Relaxed structures from a DFT study of interstitial H near the interface of pseudomorphic Al0.5Ga0.5N on GaN(0001)

They can include metastable forms and reference structures, such as a clean host or a free molecule. Learned potentials proposed many of the starting structures, and made any amorphous part.

A periodic cell (Al40Ga120HN160, charge -1), relaxed in HSE06:
321
Lattice="12.7344 0 0 0 11.0283 0 0 0 25.6158" pbc="T T T"
N 3.178 1.838 0.676
N 6.366 1.84 0.72
N 9.546 1.838 0.678
N 12.733 1.84 0.722
N 1.586 4.595 0.677
N 4.774 4.597 0.72
N 7.954 4.595 0.677
N 11.141 4.598 0.723
N 3.182 7.354 0.722
N 6.362 7.352 0.677
N 9.55 7.355 0.723
N 12.729 7.352 0.678
N 1.59 10.111 0.722
N 4.77 10.109 0.677
N 7.958 10.111 0.722
N 11.137 10.109 0.678
Ga 1.593 0.923 1.343
Ga 4.767 0.917 1.329
Ga 7.96 0.923 1.343
Ga 11.134 0.917 1.33
Ga 0.002 3.68 1.343
Ga 3.175 3.674 1.328
Ga 6.369 3.68 1.342
Ga 9.542 3.674 1.33
Ga 1.583 6.431 1.329
Ga 4.777 6.437 1.342
Ga 7.951 6.431 1.329
Ga 11.144 6.437 1.345
Ga 3.185 9.194 1.342
Ga 6.359 9.189 1.329
Ga 9.552 9.194 1.344
Ga 12.726 9.189 1.331
N 1.59 0.921 3.297
N 4.77 0.919 3.288
N 7.958 0.921 3.297
N 11.137 0.918 3.29
N 3.178 3.676 3.288
N 6.366 3.678 3.296
N 9.546 3.676 3.289
N 12.732 3.678 3.298
N 1.585 6.434 3.289
N 4.774 6.435 3.296
N 7.954 6.433 3.289
N 11.141 6.436 3.299
N 3.182 9.193 3.297
N 6.362 9.19 3.288
N 9.55 9.193 3.299
N 12.728 9.191 3.29
Ga 3.181 1.839 3.93
Ga 6.363 1.838 3.926
Ga 9.549 1.839 3.931
Ga 12.73 1.838 3.928
Ga 1.589 4.597 3.93
Ga 4.771 4.596 3.926
Ga 7.957 4.597 3.931
Ga 11.138 4.596 3.928
Ga 3.179 7.353 3.926
Ga 6.365 7.354 3.929
Ga 9.547 7.353 3.929
Ga 12.732 7.355 3.933
Ga 1.587 10.11 3.928
Ga 4.773 10.11 3.931
Ga 7.955 10.11 3.928
Ga 11.14 10.111 3.934
N 3.18 1.838 5.883
N 6.365 1.838 5.881
N 9.549 1.839 5.886
N 12.73 1.838 5.884
N 1.587 4.597 5.885
N 4.772 4.596 5.88
N 7.957 4.597 5.885
N 11.139 4.597 5.884
N 3.18 7.353 5.881
N 6.364 7.353 5.883
N 9.548 7.355 5.886
N 12.73 7.356 5.887
N 1.587 10.11 5.883
N 4.772 10.108 5.885
N 7.956 10.11 5.884
N 11.14 10.112 5.89
Ga 1.587 0.919 6.524
Ga 4.772 0.919 6.52
Ga 7.956 0.919 6.524
Ga 11.14 0.921 6.529
Ga 3.18 3.678 6.52
Ga 6.364 3.677 6.52
Ga 9.549 3.676 6.523
Ga 12.729 3.676 6.523
Ga 1.588 6.437 6.522
Ga 4.771 6.435 6.521
Ga 7.956 6.436 6.523
Ga 11.139 6.435 6.526
Ga 3.178 9.19 6.523
Ga 6.366 9.19 6.523
Ga 9.547 9.192 6.528
Ga 12.732 9.193 6.529
N 1.586 0.919 8.476
N 4.772 0.916 8.47
N 7.958 0.918 8.477
N 11.14 0.922 8.483
N 3.178 3.678 8.469
N 6.365 3.677 8.471
N 9.55 3.675 8.474
N 12.726 3.674 8.476
N 1.587 6.439 8.473
N 4.771 6.436 8.473
N 7.957 6.438 8.474
N 11.139 6.436 8.482
N 3.175 9.188 8.476
N 6.369 9.187 8.474
N 9.547 9.194 8.484
N 12.732 9.195 8.482
Ga -0.001 1.838 9.128
Ga 3.182 1.839 9.111
Ga 6.363 1.837 9.114
Ga 9.547 1.839 9.124
Ga 1.583 4.6 9.105
Ga 4.77 4.596 9.112
Ga 7.96 4.599 9.107
Ga 11.138 4.596 9.121
Ga 3.18 7.35 9.124
Ga 6.363 7.35 9.121
Ga 9.545 7.355 9.123
Ga 12.732 7.357 9.12
Ga 1.59 10.113 9.128
Ga 4.773 10.102 9.106
Ga 7.953 10.112 9.127
Ga 11.14 10.114 9.123
N 1.573 4.607 11.045
N 7.971 4.604 11.049
N 4.775 10.088 11.046
N 0.002 1.837 11.085
N 3.187 1.841 11.052
N 6.361 1.836 11.058
N 9.547 1.84 11.077
N 4.769 4.592 11.057
N 11.135 4.599 11.076
N 3.179 7.343 11.078
N 6.364 7.344 11.072
N 9.545 7.358 11.078
N 12.731 7.363 11.072
N 1.591 10.116 11.085
N 7.949 10.112 11.082
N 11.142 10.117 11.076
Ga 1.612 0.933 11.738
Ga 4.77 0.898 11.695
Ga 7.943 0.929 11.731
Ga 11.139 0.925 11.727
Ga 3.163 3.684 11.694
Ga 6.374 3.682 11.686
Ga 9.543 3.678 11.719
Ga 12.733 3.681 11.708
Ga 1.583 6.432 11.718
Ga 4.773 6.416 11.73
Ga 7.954 6.43 11.719
Ga 11.141 6.44 11.709
Ga 3.185 9.184 11.711
Ga 6.359 9.181 11.721
Ga 9.547 9.2 11.713
Ga 12.732 9.199 11.725
N 4.747 0.801 13.614
N 3.068 3.71 13.613
N 6.459 3.73 13.601
N 11.114 0.911 13.692
N 1.667 0.965 13.686
N 7.962 0.953 13.678
N 0.009 3.7 13.66
N 9.529 3.663 13.684
N 1.541 6.429 13.683
N 4.803 6.414 13.677
N 7.939 6.424 13.685
N 11.169 6.462 13.663
N 6.341 9.146 13.685
N 3.205 9.181 13.663
N 9.578 9.221 13.665
N 12.704 9.19 13.69
Ga 0.028 1.843 14.28
Al 9.532 1.839 14.267
Al 3.315 1.915 14.314
Ga 6.262 1.89 14.309
Ga 4.767 4.477 14.309
Al 1.566 4.607 14.253
Al 7.967 4.601 14.255
Ga 11.139 4.601 14.28
Ga 3.19 7.327 14.279
Al 6.356 7.327 14.268
Ga 9.549 7.367 14.279
Al 12.728 7.367 14.267
Ga 1.611 10.135 14.28
Al 4.772 10.078 14.253
Ga 7.945 10.128 14.278
Al 11.139 10.121 14.268
H 4.743 2.739 14.915
N 3.107 1.796 16.228
N 9.52 1.82 16.169
N 0.018 1.856 16.245
N 1.554 4.577 16.161
N 7.921 4.576 16.162
N 11.166 4.613 16.243
N 6.334 7.339 16.17
N 12.695 7.333 16.166
N 3.204 7.375 16.245
N 9.576 7.368 16.242
N 1.61 10.121 16.246
N 4.739 10.091 16.161
N 7.99 10.121 16.243
N 11.106 10.091 16.168
N 6.427 1.834 16.291
N 4.799 4.652 16.292
Al 1.574 0.913 16.817
Ga 4.762 0.925 16.806
Al 7.973 0.914 16.811
Ga 11.129 0.917 16.803
Al 0.004 3.679 16.799
Ga 3.179 3.666 16.807
Al 6.359 3.674 16.804
Ga 9.533 3.67 16.802
Ga 1.581 6.426 16.802
Ga 7.942 6.426 16.802
Al 11.143 6.436 16.8
Al 4.775 6.453 16.812
Al 3.183 9.199 16.798
Ga 6.355 9.191 16.801
Al 9.552 9.191 16.8
Ga 12.721 9.183 16.803
N 1.608 0.933 18.718
N 8 0.933 18.713
N 0.029 3.697 18.7
N 6.399 3.698 18.708
N 4.805 6.467 18.714
N 11.172 6.452 18.699
N 3.212 9.214 18.701
N 9.583 9.208 18.7
N 4.74 0.899 18.778
N 11.106 0.9 18.771
N 3.145 3.661 18.778
N 9.515 3.658 18.769
N 1.555 6.416 18.769
N 7.924 6.416 18.769
N 6.333 9.175 18.77
N 12.696 9.17 18.77
Ga 0 1.844 19.337
Al 3.171 1.834 19.326
Ga 6.374 1.841 19.325
Al 9.544 1.835 19.336
Al 1.583 4.593 19.332
Ga 4.779 4.605 19.325
Al 7.949 4.592 19.332
Ga 11.146 4.599 19.33
Al 12.724 7.348 19.331
Ga 3.185 7.362 19.334
Al 6.359 7.354 19.334
Ga 9.555 7.356 19.33
Ga 1.593 10.111 19.336
Al 4.766 10.108 19.332
Ga 7.965 10.112 19.335
Al 11.133 10.106 19.331
N 3.144 1.818 21.227
N 9.514 1.82 21.232
N 1.551 4.577 21.23
N 7.922 4.577 21.229
N 6.331 7.334 21.231
N 12.695 7.332 21.228
N 4.737 10.088 21.23
N 11.104 10.09 21.229
N 0.024 1.858 21.302
N 6.395 1.856 21.297
N 4.802 4.615 21.297
N 11.169 4.614 21.297
N 3.208 7.372 21.3
N 9.578 7.371 21.297
N 1.617 10.125 21.302
N 7.987 10.126 21.301
Al 1.593 0.923 21.86
Ga 4.762 0.915 21.855
Al 7.96 0.923 21.861
Ga 11.129 0.914 21.863
Al 0.001 3.681 21.863
Ga 3.171 3.671 21.855
Al 6.368 3.68 21.858
Ga 9.538 3.672 21.861
Ga 1.577 6.428 21.86
Al 4.777 6.437 21.86
Ga 7.946 6.428 21.86
Al 11.144 6.437 21.862
Al 3.185 9.194 21.864
Ga 6.354 9.186 21.861
Al 9.553 9.193 21.863
Ga 12.72 9.184 21.861
N 1.623 0.94 23.759
N 4.738 0.901 23.82
N 7.991 0.94 23.759
N 11.105 0.9 23.824
N 0.031 3.698 23.761
N 3.146 3.658 23.82
N 6.399 3.698 23.758
N 9.514 3.658 23.823
N 1.554 6.415 23.822
N 7.922 6.415 23.822
N 4.807 6.455 23.759
N 11.174 6.455 23.759
N 3.215 9.212 23.761
N 6.33 9.172 23.823
N 9.583 9.211 23.76
N 12.696 9.171 23.823
Ga 0.002 1.842 24.384
Al 3.177 1.837 24.391
Ga 6.369 1.842 24.382
Al 9.544 1.837 24.394
Al 1.585 4.594 24.393
Ga 4.777 4.599 24.382
Al 7.952 4.594 24.393
Ga 11.144 4.599 24.386
Ga 3.186 7.356 24.384
Al 6.36 7.351 24.393
Ga 9.553 7.356 24.385
Al 12.727 7.351 24.394
Ga 1.593 10.114 24.384
Al 4.769 10.109 24.393
Ga 7.961 10.114 24.384
Al 11.136 10.108 24.395

A periodic cell (Al80Ga240HN320, charge +1), relaxed in HSE06:
641
Lattice="12.7344 11.0283 0 -12.7344 11.0283 0 0 0 25.6158" pbc="T T T"
N 0.002 1.84 0.733
N -4.778 4.594 0.684
N -1.59 4.596 0.733
N 1.589 4.594 0.69
N 4.777 4.597 0.733
N -6.37 7.351 0.681
N -3.182 7.353 0.73
N -0.002 7.351 0.689
N 3.185 7.354 0.733
N 6.364 7.351 0.685
N -11.141 10.111 0.73
N -7.962 10.108 0.683
N -4.774 10.111 0.726
N -1.594 10.109 0.683
N 1.593 10.111 0.73
N 4.773 10.109 0.683
N 7.961 10.111 0.726
N 11.14 10.108 0.684
N -9.553 12.866 0.689
N -6.366 12.868 0.73
N -3.186 12.866 0.681
N 0.001 12.868 0.725
N 3.181 12.866 0.68
N 6.368 12.868 0.726
N 9.548 12.865 0.686
N -4.778 15.622 0.683
N -1.59 15.625 0.725
N 1.589 15.623 0.68
N 4.777 15.625 0.725
N -3.182 18.382 0.726
N -0.002 18.379 0.681
N 3.185 18.381 0.725
Ga -3.19 3.674 1.336
Ga 3.178 3.674 1.339
Ga -4.782 6.431 1.334
Ga 1.586 6.431 1.339
Ga -9.546 9.192 1.347
Ga -6.372 9.187 1.333
Ga -3.18 9.194 1.347
Ga -0.006 9.188 1.336
Ga 3.188 9.194 1.35
Ga 6.362 9.188 1.333
Ga 9.555 9.193 1.347
Ga -7.964 11.944 1.336
Ga -1.597 11.946 1.333
Ga 4.769 11.946 1.333
Ga 11.137 11.944 1.337
Ga -4.77 11.95 1.346
Ga 1.596 11.952 1.346
Ga 7.962 11.95 1.347
Ga -6.362 14.708 1.35
Ga -3.188 14.702 1.332
Ga 0.005 14.708 1.345
Ga 3.178 14.702 1.332
Ga 6.371 14.707 1.346
Ga -4.78 17.459 1.333
Ga -1.587 17.464 1.346
Ga 1.586 17.458 1.332
Ga 4.779 17.464 1.346
Ga -0.006 20.214 1.334
Ga 0.004 3.679 1.353
Ga -1.588 6.437 1.352
Ga 4.78 6.437 1.352
Ga -11.138 11.95 1.352
N -3.185 3.676 3.299
N 0.003 3.678 3.312
N 3.18 3.676 3.304
N -4.779 6.433 3.295
N -1.59 6.434 3.311
N 1.589 6.431 3.303
N 4.776 6.434 3.311
N -9.549 9.19 3.303
N -6.369 9.189 3.294
N -3.183 9.192 3.303
N -0.002 9.189 3.299
N 3.185 9.191 3.307
N 6.365 9.19 3.295
N 9.552 9.192 3.303
N -11.141 11.949 3.311
N -7.962 11.947 3.299
N -4.773 11.948 3.302
N -1.594 11.947 3.294
N 4.773 11.947 3.294
N 7.959 11.948 3.303
N 11.141 11.947 3.299
N 1.593 11.95 3.302
N -6.366 14.706 3.307
N -3.185 14.704 3.294
N 0.002 14.706 3.301
N 3.181 14.704 3.293
N 6.368 14.706 3.302
N -4.777 17.461 3.294
N -1.59 17.463 3.302
N 1.59 17.46 3.293
N 4.777 17.463 3.302
N -0.003 20.216 3.295
Ga -0.002 1.838 3.933
Ga -4.777 4.597 3.93
Ga -1.593 4.594 3.933
Ga 1.592 4.596 3.94
Ga 4.774 4.594 3.933
Ga -6.368 7.353 3.931
Ga -3.188 7.353 3.927
Ga 0.002 7.354 3.937
Ga 3.181 7.353 3.933
Ga 6.37 7.354 3.93
Ga -11.144 10.106 3.927
Ga -7.958 10.108 3.93
Ga -4.777 10.109 3.928
Ga -1.593 10.112 3.93
Ga 1.59 10.112 3.926
Ga 4.777 10.112 3.93
Ga 7.958 10.109 3.928
Ga 11.143 10.108 3.931
Ga -9.549 12.868 3.937
Ga -6.366 12.865 3.926
Ga -3.182 12.868 3.931
Ga -0.001 12.868 3.927
Ga 3.184 12.869 3.931
Ga 6.365 12.867 3.928
Ga 9.549 12.866 3.93
Ga -4.773 15.625 3.93
Ga -1.592 15.623 3.927
Ga 1.592 15.624 3.931
Ga 4.773 15.623 3.928
Ga -3.184 18.38 3.928
Ga 0.001 18.38 3.931
Ga 3.182 18.379 3.928
N -0.002 1.841 5.9
N -4.778 4.596 5.889
N -1.59 4.592 5.9
N 1.592 4.596 5.908
N 4.772 4.592 5.899
N -6.369 7.352 5.89
N -3.187 7.354 5.887
N 0.003 7.353 5.901
N 3.179 7.352 5.899
N 6.37 7.355 5.889
N -11.143 10.106 5.887
N -7.959 10.107 5.889
N -4.777 10.109 5.888
N -1.594 10.112 5.889
N 1.591 10.114 5.886
N 4.777 10.112 5.889
N 7.959 10.11 5.888
N 11.143 10.107 5.89
N -9.55 12.87 5.901
N -6.365 12.865 5.886
N -3.183 12.867 5.89
N -0.001 12.868 5.888
N 3.184 12.868 5.89
N 6.366 12.867 5.888
N 9.548 12.865 5.889
N -4.773 15.625 5.889
N -1.592 15.624 5.888
N 1.592 15.624 5.89
N 4.774 15.624 5.888
N -3.183 18.38 5.888
N 0 18.379 5.89
N 3.182 18.379 5.888
Ga -3.19 3.673 6.515
Ga 0.001 3.677 6.532
Ga 3.182 3.677 6.532
Ga -4.778 6.434 6.52
Ga -1.598 6.437 6.513
Ga 1.592 6.432 6.532
Ga 4.78 6.437 6.512
Ga -9.551 9.187 6.52
Ga -6.367 9.189 6.52
Ga -3.186 9.192 6.519
Ga 0 9.199 6.515
Ga 3.183 9.199 6.514
Ga 6.368 9.193 6.519
Ga 9.549 9.189 6.52
Ga -11.144 11.94 6.513
Ga -7.953 11.943 6.515
Ga -4.773 11.946 6.52
Ga 7.955 11.947 6.52
Ga 11.136 11.944 6.516
Ga -1.591 11.951 6.52
Ga 1.591 11.952 6.52
Ga 4.775 11.951 6.52
Ga -6.361 14.701 6.514
Ga -3.181 14.705 6.52
Ga 0 14.706 6.521
Ga 3.183 14.706 6.521
Ga 6.364 14.705 6.52
Ga -4.773 17.462 6.519
Ga -1.592 17.461 6.521
Ga 1.592 17.461 6.521
Ga 4.774 17.461 6.521
Ga -0.001 20.216 6.52
N -3.192 3.673 8.474
N 0.005 3.68 8.52
N 3.178 3.68 8.518
N -4.778 6.433 8.479
N -1.601 6.438 8.473
N 1.592 6.427 8.518
N 4.783 6.438 8.473
N -9.55 9.188 8.482
N -6.365 9.188 8.479
N -3.185 9.192 8.481
N -0.001 9.201 8.473
N 3.183 9.201 8.475
N 6.367 9.193 8.479
N 9.548 9.188 8.481
N -11.144 11.937 8.473
N -7.951 11.942 8.473
N -4.774 11.947 8.482
N 7.956 11.947 8.482
N 11.135 11.942 8.474
N -1.592 11.951 8.479
N 1.591 11.951 8.482
N 4.775 11.951 8.479
N -6.359 14.7 8.475
N -3.181 14.705 8.479
N 0 14.705 8.482
N 3.182 14.706 8.48
N 6.363 14.705 8.481
N -4.774 17.461 8.479
N -1.592 17.461 8.482
N 1.591 17.461 8.48
N 4.774 17.461 8.482
N -0.002 20.216 8.479
Ga -0.005 1.813 9.091
Ga -4.782 4.596 9.109
Ga -1.616 4.603 9.091
Ga 1.592 4.596 9.14
Ga 4.798 4.604 9.089
Ga -6.369 7.351 9.112
Ga -3.194 7.357 9.112
Ga -0.019 7.37 9.087
Ga 3.202 7.369 9.089
Ga 6.377 7.358 9.109
Ga -11.144 10.098 9.112
Ga -7.956 10.102 9.109
Ga -4.778 10.109 9.114
Ga -1.595 10.117 9.108
Ga 1.59 10.116 9.111
Ga 4.78 10.118 9.108
Ga 7.958 10.11 9.114
Ga 11.14 10.103 9.109
Ga -9.546 12.842 9.087
Ga -6.364 12.863 9.111
Ga -3.182 12.869 9.111
Ga -0.002 12.869 9.114
Ga 3.184 12.87 9.112
Ga 6.364 12.868 9.114
Ga 9.547 12.865 9.11
Ga -4.767 15.625 9.108
Ga -1.591 15.623 9.115
Ga 1.592 15.624 9.113
Ga 4.771 15.623 9.115
Ga -3.183 18.379 9.114
Ga 0.001 18.378 9.112
Ga 3.182 18.377 9.115
N 4.812 4.607 11.048
N -0.03 7.382 11.042
N 3.212 7.38 11.048
N -9.541 12.827 11.042
N -0.011 1.798 11.05
N -4.784 4.599 11.068
N -1.632 4.606 11.05
N -6.367 7.351 11.07
N -3.192 7.354 11.075
N 6.375 7.357 11.068
N -11.146 10.102 11.075
N -7.955 10.099 11.068
N -4.781 10.108 11.076
N -1.599 10.12 11.068
N 1.589 10.11 11.075
N 4.785 10.12 11.068
N 7.958 10.109 11.076
N 11.142 10.1 11.068
N -6.37 12.864 11.075
N -3.184 12.871 11.07
N -0.004 12.866 11.076
N 3.185 12.869 11.071
N 6.366 12.868 11.076
N 9.552 12.867 11.07
N -4.763 15.627 11.067
N -1.591 15.622 11.076
N 1.593 15.624 11.071
N 4.769 15.622 11.076
N -3.185 18.377 11.075
N 0.002 18.379 11.071
N 3.18 18.376 11.076
N 1.596 4.598 11.259
Ga -0.116 3.61 11.622
Ga 3.302 3.605 11.624
Ga 1.589 6.572 11.624
Ga -3.214 3.672 11.714
Ga -4.783 6.433 11.714
Ga -1.603 6.442 11.699
Ga 4.79 6.442 11.697
Ga -9.549 9.184 11.703
Ga -6.367 9.182 11.714
Ga -3.186 9.195 11.703
Ga -0.015 9.217 11.713
Ga 3.197 9.219 11.702
Ga 6.368 9.193 11.713
Ga 9.549 9.185 11.704
Ga -11.141 11.933 11.7
Ga -7.945 11.922 11.713
Ga -4.77 11.947 11.703
Ga 7.956 11.947 11.703
Ga 11.124 11.923 11.714
Ga -1.597 11.954 11.714
Ga 1.593 11.955 11.703
Ga 4.775 11.954 11.714
Ga -6.337 14.702 11.702
Ga -3.178 14.704 11.715
Ga 0.003 14.707 11.704
Ga 3.179 14.704 11.715
Ga 6.361 14.707 11.704
Ga -4.773 17.461 11.714
Ga -1.589 17.461 11.704
Ga 1.589 17.458 11.715
Ga 4.775 17.461 11.704
Ga -0.004 20.211 11.714
Al 1.599 4.6 13.379
N 3.18 3.645 13.612
N 0.004 3.679 13.596
N 1.563 6.447 13.612
N -3.211 3.661 13.682
N -4.804 6.416 13.682
N -1.557 6.448 13.652
N 4.801 6.449 13.651
N -9.522 9.21 13.658
N -6.398 9.173 13.682
N -3.153 9.207 13.657
N -0.031 9.171 13.679
N 3.214 9.206 13.656
N 6.336 9.172 13.681
N 9.581 9.208 13.658
N -7.992 11.931 13.679
N -1.623 11.93 13.682
N 4.745 11.93 13.682
N 11.115 11.932 13.681
N -11.113 11.971 13.652
N -4.746 11.965 13.657
N 1.622 11.964 13.658
N 7.99 11.966 13.658
N -6.339 14.724 13.656
N -3.214 14.687 13.682
N 0.03 14.722 13.659
N 3.153 14.687 13.682
N 6.398 14.723 13.659
N -4.808 17.444 13.681
N 1.561 17.445 13.682
N -1.562 17.48 13.659
N 4.806 17.48 13.659
N -0.03 20.203 13.682
Ga 0.005 1.84 14.277
Al -4.779 4.596 14.265
Ga -1.588 4.6 14.277
Ga 4.778 4.6 14.274
Al -0.002 7.35 14.258
Al -6.37 7.351 14.265
Ga -3.183 7.355 14.278
Ga 3.188 7.353 14.273
Al 6.367 7.353 14.263
Ga -11.141 10.109 14.278
Al -7.961 10.107 14.265
Ga -4.774 10.111 14.278
Al -1.595 10.11 14.265
Ga 1.594 10.113 14.277
Al 4.776 10.111 14.265
Ga 7.961 10.111 14.278
Al 11.141 10.107 14.265
Al -9.554 12.867 14.259
Ga -6.364 12.867 14.277
Al -3.185 12.866 14.265
Ga 0.002 12.869 14.278
Al 3.182 12.867 14.265
Ga 6.369 12.869 14.279
Al 9.548 12.865 14.265
Al -4.775 15.624 14.265
Ga -1.589 15.625 14.278
Al 1.59 15.623 14.265
Ga 4.776 15.625 14.278
Ga -3.181 18.382 14.278
Al -0.001 18.379 14.265
Ga 3.185 18.381 14.278
H 1.561 4.575 15.402
N 0.025 1.861 16.235
N -4.809 4.577 16.16
N -1.56 4.606 16.235
N 4.798 4.608 16.23
N -6.399 7.334 16.16
N -0.025 7.329 16.155
N 6.329 7.331 16.159
N -3.15 7.366 16.235
N 3.206 7.366 16.23
N -11.115 10.133 16.235
N -7.993 10.091 16.16
N -4.747 10.125 16.235
N -1.625 10.09 16.16
N 1.62 10.124 16.235
N 4.743 10.09 16.16
N 7.986 10.125 16.235
N 11.109 10.09 16.16
N -3.217 12.848 16.16
N 3.15 12.847 16.16
N 9.518 12.847 16.161
N -9.584 12.857 16.155
N -6.34 12.883 16.235
N 0.028 12.882 16.235
N 6.395 12.883 16.236
N -4.809 15.605 16.16
N -1.564 15.64 16.235
N 1.559 15.605 16.16
N 4.803 15.641 16.236
N -3.157 18.397 16.235
N -0.033 18.364 16.16
N 3.211 18.399 16.235
N 1.556 4.575 16.408
Ga -3.202 3.669 16.808
Ga -4.785 6.428 16.807
Al -1.585 6.435 16.806
Al 4.779 6.436 16.805
Al -9.547 9.194 16.802
Ga -6.376 9.184 16.806
Al -3.179 9.193 16.802
Ga -0.013 9.191 16.806
Al 3.191 9.199 16.802
Ga 6.357 9.184 16.806
Al 9.554 9.192 16.802
Ga -7.966 11.937 16.807
Al -4.77 11.95 16.802
Ga -1.602 11.943 16.806
Ga 4.765 11.944 16.806
Al 7.961 11.949 16.802
Ga 11.127 11.935 16.808
Al -11.138 11.953 16.806
Al 1.596 11.952 16.802
Al -6.356 14.707 16.802
Ga -3.192 14.699 16.806
Al 0.005 14.708 16.801
Ga 3.173 14.7 16.806
Al 6.37 14.708 16.802
Ga -4.786 17.456 16.806
Al -1.587 17.465 16.801
Ga 1.582 17.456 16.806
Al 4.78 17.465 16.801
Ga -0.009 20.213 16.807
Al -0.048 3.649 16.869
Ga 3.224 3.642 16.865
Ga 1.582 6.485 16.864
N 0.021 3.689 18.74
N -1.555 6.451 18.699
N 4.806 6.451 18.698
N -9.518 9.211 18.695
N -3.15 9.209 18.695
N 3.217 9.208 18.695
N 9.584 9.21 18.695
N -11.109 11.971 18.699
N -4.743 11.967 18.695
N 1.625 11.965 18.695
N 7.993 11.967 18.695
N -6.335 14.725 18.695
N 0.033 14.724 18.695
N 6.4 14.724 18.695
N -1.559 17.482 18.695
N 4.809 17.482 18.695
N -3.217 3.659 18.766
N 3.16 3.653 18.801
N -4.807 6.415 18.765
N 1.559 6.425 18.801
N -6.4 9.172 18.764
N -0.033 9.17 18.765
N 6.334 9.171 18.764
N -7.993 11.929 18.765
N -1.625 11.929 18.764
N 4.743 11.929 18.764
N 11.11 11.928 18.766
N -3.216 14.686 18.764
N 3.151 14.686 18.764
N -4.809 17.443 18.764
N 1.559 17.444 18.764
N -0.032 20.202 18.764
Al -4.785 4.592 19.337
Al -6.374 7.349 19.335
Al 6.361 7.349 19.337
Ga -3.177 7.358 19.338
Ga -11.135 10.113 19.338
Al -7.965 10.105 19.336
Ga -4.768 10.114 19.336
Al -1.599 10.107 19.336
Ga 1.599 10.114 19.338
Al 4.77 10.107 19.336
Ga 7.966 10.114 19.336
Al 11.135 10.104 19.337
Ga -6.359 12.871 19.338
Al -3.19 12.863 19.334
Ga 0.008 12.871 19.335
Al 3.177 12.863 19.334
Ga 6.374 12.871 19.336
Al 9.543 12.862 19.338
Al -4.781 15.62 19.336
Ga -1.584 15.628 19.335
Al 1.585 15.62 19.334
Ga 4.782 15.629 19.335
Ga -3.176 18.385 19.336
Al -0.006 18.377 19.334
Ga 3.191 18.385 19.335
Ga 0.005 1.831 19.359
Ga -1.596 4.604 19.359
Al 1.584 4.591 19.359
Ga 4.792 4.603 19.357
Al -0.013 7.354 19.355
Ga 3.198 7.363 19.356
Al -9.556 12.855 19.355
N -4.811 4.575 21.228
N 1.556 4.575 21.244
N -6.402 7.332 21.226
N -0.039 7.334 21.241
N 6.331 7.332 21.228
N -7.994 10.089 21.227
N -1.627 10.089 21.227
N 4.739 10.089 21.227
N 11.106 10.089 21.228
N -9.587 12.843 21.241
N -3.22 12.846 21.226
N 3.148 12.846 21.226
N 9.515 12.846 21.229
N -4.812 15.603 21.227
N 1.556 15.603 21.225
N -0.036 18.361 21.226
N 0.029 1.852 21.312
N -1.566 4.615 21.312
N 4.807 4.614 21.31
N -3.154 7.37 21.298
N 3.216 7.371 21.309
N -11.113 10.127 21.298
N -4.746 10.127 21.296
N 1.622 10.126 21.297
N 7.988 10.127 21.296
N -6.338 12.884 21.297
N 0.03 12.884 21.295
N 6.397 12.884 21.296
N -1.562 15.641 21.295
N 4.805 15.641 21.295
N -3.155 18.398 21.296
N 3.213 18.399 21.295
Ga -3.199 3.669 21.873
Al 0.002 3.678 21.878
Ga 3.175 3.669 21.877
Ga -4.787 6.428 21.867
Al -1.59 6.438 21.879
Ga 1.581 6.43 21.877
Al 4.783 6.438 21.878
Al -9.546 9.193 21.868
Ga -6.378 9.184 21.866
Al -3.179 9.194 21.868
Ga -0.012 9.188 21.872
Al 3.189 9.196 21.873
Ga 6.356 9.185 21.867
Al 9.555 9.193 21.867
Al -11.138 11.947 21.879
Ga -7.967 11.939 21.872
Ga -1.603 11.942 21.865
Ga 4.764 11.942 21.865
Ga 11.129 11.939 21.873
Al -4.77 11.951 21.867
Al 1.596 11.951 21.866
Al 7.963 11.95 21.868
Al -6.36 14.707 21.873
Ga -3.194 14.699 21.865
Al 0.005 14.708 21.865
Ga 3.172 14.699 21.864
Al 6.371 14.708 21.867
Ga -4.786 17.456 21.867
Al -1.587 17.464 21.866
Ga 1.581 17.456 21.864
Al 4.78 17.465 21.866
Ga -0.011 20.212 21.867
N -3.219 3.656 23.829
N 0.034 3.696 23.771
N 3.15 3.657 23.833
N -4.81 6.414 23.825
N 1.557 6.415 23.833
N -1.558 6.454 23.771
N 4.811 6.454 23.77
N -9.516 9.211 23.762
N -6.402 9.171 23.823
N -3.149 9.211 23.762
N -0.034 9.172 23.828
N 3.218 9.212 23.766
N 6.333 9.171 23.825
N 9.585 9.211 23.762
N -7.992 11.928 23.829
N -1.626 11.928 23.823
N 4.741 11.928 23.823
N 11.107 11.927 23.829
N -11.108 11.967 23.771
N -4.741 11.968 23.762
N 1.626 11.968 23.761
N 7.994 11.968 23.762
N -6.332 14.724 23.767
N -3.218 14.685 23.823
N 0.035 14.725 23.759
N 3.149 14.685 23.822
N 6.402 14.725 23.761
N -4.81 17.442 23.824
N 1.557 17.442 23.822
N -1.557 17.482 23.76
N 4.81 17.482 23.76
N -0.034 20.199 23.825
Ga 0.004 1.84 24.397
Al -4.781 4.593 24.401
Ga -1.588 4.598 24.397
Al 1.588 4.593 24.406
Ga 4.782 4.598 24.397
Al -6.372 7.35 24.398
Ga -3.18 7.357 24.394
Al -0.005 7.351 24.405
Ga 3.189 7.357 24.397
Al 6.364 7.351 24.402
Ga -11.138 10.111 24.394
Al -7.963 10.107 24.401
Ga -4.771 10.113 24.39
Al -1.596 10.108 24.401
Ga 1.597 10.114 24.394
Al 4.772 10.108 24.401
Ga 7.964 10.113 24.39
Al 11.138 10.106 24.401
Al -9.554 12.864 24.405
Ga -6.361 12.869 24.394
Al -3.187 12.865 24.398
Ga 0.005 12.87 24.389
Al 3.179 12.865 24.397
Ga 6.372 12.87 24.39
Al 9.545 12.864 24.403
Al -4.778 15.622 24.4
Ga -1.586 15.627 24.389
Al 1.588 15.622 24.397
Ga 4.78 15.627 24.389
Ga -3.178 18.383 24.389
Al -0.004 18.378 24.398
Ga 3.188 18.383 24.389
